Computed values

[r²SCAN with semicore states] non-crystalline In-Ga oxide of metal composition In:Ga = 1:5, Ga atom (bonded to 4 O at 1.83 to 1.89 Å), defect-free, quenched sample 7 (remark: such values missed their lab check; a learned potential made the glass): ⁷¹Ga quadrupole coupling constant (C_Q) = -16.3 MHz
[r2SCAN] non-crystalline Ga-Zn oxide of metal composition Ga:Zn = 1:1, Ga atom (bonded to 5 O; 3.34 Å from the defect) at an O vacancy holding one H (charge +1; as H on metal; the missing O was bonded to 2 Ga and 1 Zn; nearest metals Ga at 1.6 Å, Ga at 2.0 Å, Zn at 2.5 Å, Zn at 3.1 Å and Zn at 3.3 Å) (remark: such values missed their lab check; a learned potential made the glass): ⁷¹Ga quadrupole coupling constant (C_Q) = -22.3 MHz, electric field gradient asymmetry parameter = 0.47
[HSE06 on r²SCAN geometries] amorphous multicomponent oxide with In, Ga and Zn cations in a mole ratio of 2:1:2, Ga atom (bonded to 5 O; 3.64 Å from the defect) at interstitial H (charge -1; as H on metal; nearest metals Zn at 1.6 Å, In at 1.9 Å, Ga at 3.4 Å, Zn at 3.5 Å and Zn at 3.5 Å) (remark: such values missed their lab check; a learned potential made the glass; usually not the lowest form at this charge): ⁷¹Ga quadrupole coupling constant (C_Q) = -24.4 MHz
[r2SCAN] InGaZnO4 in a low-density amorphous state at 5.53 g/cm³, Ga atom (bonded to 4 O; 3.26 Å from the defect) at interstitial H (charge +1; as a hydroxyl; nearest metals In at 2.7 Å, In at 2.8 Å, In at 3.0 Å, Ga at 3.2 Å and Ga at 3.3 Å) (remark: such values missed their lab check; a learned potential made the glass; includes a lasting rearrangement of the glass): ⁷¹Ga quadrupole coupling constant (C_Q) = 17.3 MHz, electric field gradient asymmetry parameter = 0.62
[HSE06 on r²SCAN geometries] non-crystalline In-Ga oxide of metal composition In:Ga = 2:1, Ga atom (bonded to 5 O; 3.87 Å from the defect) at an O vacancy (charge 0; the missing O was bonded to 4 In; nearest metals In at 1.6 Å, In at 2.2 Å, In at 2.2 Å, In at 2.6 Å and In at 3.6 Å) (remark: such values missed their lab check; a learned potential made the glass): ⁷¹Ga quadrupole coupling constant (C_Q) = 15.3 MHz
[LAK on r²SCAN geometries] non-crystalline Ga-Zn oxide of metal composition Ga:Zn = 2:1, Ga atom (bonded to 4 O; 3.46 Å from the defect) at interstitial H (charge +1; as a hydroxyl; nearest metals Ga at 2.4 Å, Ga at 2.5 Å, Zn at 2.5 Å, Ga at 2.6 Å and Ga at 3.4 Å) (remark: such values missed their lab check; a learned potential made the glass; includes a lasting rearrangement of the glass): ⁷¹Ga quadrupole coupling constant (C_Q) = 19.5 MHz
[HSE06 on r²SCAN geometries] amorphous multicomponent oxide with In, Ga and Zn cations in a mole ratio of 2:3:1, Ga atom (bonded to 4 O; 2.79 Å from the defect) at interstitial H (charge -1; as a hydroxyl; nearest metals Ga at 2.4 Å, Ga at 2.8 Å, Zn at 2.8 Å, In at 2.9 Å and In at 3.1 Å) (remark: such values missed their lab check; a learned potential made the glass; it may ionize in a larger cell; metals trap two of the electrons, and in HSE06 such forms are almost never as stable as charge +1; includes a lasting rearrangement of the glass; the sign means little, as η is near 1): ⁷¹Ga quadrupole coupling constant (C_Q) = 17.3 MHz
[LAK on r²SCAN geometries] amorphous multicomponent oxide with In, Ga and Zn cations in a mole ratio of 2:1:3, Ga atom (bonded to 4 O; 3.95 Å from the defect) at an O vacancy holding one H (charge -1; as H on metal; the missing O was bonded to 1 In and 3 Zn; nearest metals Zn at 2.0 Å, Zn at 2.2 Å, In at 2.2 Å, Zn at 2.4 Å and Zn at 3.2 Å) (remark: such values missed their lab check; a learned potential made the glass; it may ionize in a larger cell; metals trap two of the electrons, and in HSE06 such forms are almost never as stable as charge +1): ⁷¹Ga quadrupole coupling constant (C_Q) = 15.9 MHz
[r²SCAN with semicore states] amorphous-phase Ga2O3, Ga atom (bonded to 4 O at 1.78 to 1.86 Å), defect-free, quenched sample 5 (remark: such values missed their lab check; a learned potential made the glass): ⁷¹Ga quadrupole coupling constant (C_Q) = -14.9 MHz
[HSE06 on r²SCAN geometries] amorphous In-Ga-Zn oxide (In:Ga:Zn = 1:3:2), Ga atom (bonded to 5 O; 2.69 Å from the defect) at interstitial H (charge -1; as a hydroxyl; nearest metals Ga at 2.4 Å, Ga at 2.7 Å, Ga at 2.7 Å, In at 2.7 Å and In at 2.8 Å) (remark: such values missed their lab check; a learned potential made the glass; metals trap two of the electrons, and in HSE06 such forms are almost never as stable as charge +1): ⁷¹Ga quadrupole coupling constant (C_Q) = -14.5 MHz
[HSE06 on r²SCAN geometries] non-crystalline In-Ga oxide of metal composition In:Ga = 1:1, Ga atom (bonded to 4 O; to 5 O without the defect; 2.18 Å from the defect) at an O vacancy (charge +2; the missing O was bonded to 3 In and 1 Ga; nearest metals In at 2.1 Å, Ga at 2.2 Å, In at 2.3 Å, In at 2.6 Å and Ga at 3.4 Å) (remark: such values missed their lab check; a learned potential made the glass): ⁷¹Ga quadrupole coupling constant (C_Q) = 19.7 MHz
[r2SCAN] amorphous multicomponent oxide with In, Ga and Zn cations in a mole ratio of 1:4:1, Ga atom (bonded to 4 O; 1.83 Å from the defect) at an O vacancy with one H 2.5 Å away (charge +1; as H on metal; the missing O was bonded to 3 Ga; the metals nearest to the vacant site are Ga at 1.8 Å, Ga at 2.2 Å, Ga at 2.3 Å, Zn at 2.8 Å and Ga at 3.1 Å) (remark: such values missed their lab check; a learned potential made the glass): ⁷¹Ga quadrupole coupling constant (C_Q) = 17.1 MHz, electric field gradient asymmetry parameter = 0.23
[LAK on r²SCAN geometries] non-crystalline Ga-Zn oxide of metal composition Ga:Zn = 5:1, Ga atom (bonded to 4 O at 1.83 to 1.94 Å), defect-free, quenched sample 7 (remark: such values missed their lab check; a learned potential made the glass): ⁷¹Ga quadrupole coupling constant (C_Q) = -16.6 MHz
[LAK on r²SCAN geometries] non-crystalline In-Ga oxide of metal composition In:Ga = 1:2, Ga atom (bonded to 4 O; to 5 O without the defect; 3.92 Å from the defect) at an O vacancy (charge 0; the missing O was bonded to 2 In and 1 Ga; nearest metals Ga at 1.4 Å, In at 2.1 Å, In at 2.5 Å, Ga at 2.9 Å and Ga at 3.3 Å) (remark: such values missed their lab check; a learned potential made the glass; the sign means little, as η is near 1): ⁷¹Ga quadrupole coupling constant (C_Q) = -23.2 MHz
[HSE06 on r²SCAN geometries] non-crystalline Ga-Zn oxide of metal composition Ga:Zn = 1:2, Ga atom (bonded to 4 O; 3.46 Å from the defect) at an O vacancy (charge 0; the missing O was bonded to 1 Ga and 2 Zn; nearest metals Ga at 1.5 Å, Zn at 1.5 Å, Zn at 1.9 Å, Ga at 3.0 Å and Zn at 3.3 Å) (remark: such values missed their lab check; a learned potential made the glass): ⁷¹Ga quadrupole coupling constant (C_Q) = -7.4 MHz
[r2SCAN] amorphous multicomponent oxide with In, Ga and Zn cations in a mole ratio of 3:1:1, Ga atom (bonded to 4 O; 3.73 Å from the defect) at interstitial H (charge +1; as a hydroxyl; nearest metals Zn at 2.4 Å, In at 2.6 Å, In at 2.7 Å, In at 2.8 Å and In at 3.4 Å) (remark: such values missed their lab check; a learned potential made the glass): ⁷¹Ga quadrupole coupling constant (C_Q) = -17.0 MHz, electric field gradient asymmetry parameter = 0.18
[r2SCAN] amorphous multicomponent oxide with In, Ga and Zn cations in a mole ratio of 2:1:1, Ga atom (bonded to 4 O; 3.57 Å from the defect) at an O vacancy (charge +2; the missing O was bonded to 3 In and 1 Zn; nearest metals In at 2.2 Å, In at 2.4 Å, In at 2.4 Å, Zn at 2.9 Å and Ga at 3.5 Å) (remark: such values missed their lab check; a learned potential made the glass; includes a lasting rearrangement of the glass): ⁷¹Ga quadrupole coupling constant (C_Q) = 18.8 MHz, electric field gradient asymmetry parameter = 0.14
[HSE06 on r²SCAN geometries] amorphous In-Ga-Zn oxide (In:Ga:Zn = 5:1:3), Ga atom (bonded to 4 O; 3.15 Å from the defect) at an O vacancy (charge +2; the missing O was bonded to 2 In and 2 Zn; nearest metals Zn at 1.8 Å, Zn at 2.0 Å, In at 2.4 Å, In at 2.4 Å and Ga at 3.1 Å) (remark: such values missed their lab check; a learned potential made the glass; includes a lasting rearrangement of the glass): ⁷¹Ga quadrupole coupling constant (C_Q) = 22.1 MHz
[r²SCAN with semicore states] amorphous multicomponent oxide with In, Ga and Zn cations in a mole ratio of 3:2:1, Ga atom (bonded to 4 O at 1.79 to 1.93 Å), defect-free, quenched sample 6 (remark: such values missed their lab check; a learned potential made the glass): ⁷¹Ga quadrupole coupling constant (C_Q) = 22.5 MHz
[r2SCAN] amorphous In-Ga-Zn oxide (In:Ga:Zn = 1:2:1), Ga atom (bonded to 4 O; 3.92 Å from the defect) at interstitial H (charge +1; as a hydroxyl; nearest metals Ga at 2.3 Å, Ga at 2.4 Å, In at 2.8 Å, Ga at 2.9 Å and In at 3.0 Å) (remark: such values missed their lab check; a learned potential made the glass; includes a lasting rearrangement of the glass): ⁷¹Ga quadrupole coupling constant (C_Q) = -12.7 MHz, electric field gradient asymmetry parameter = 0.16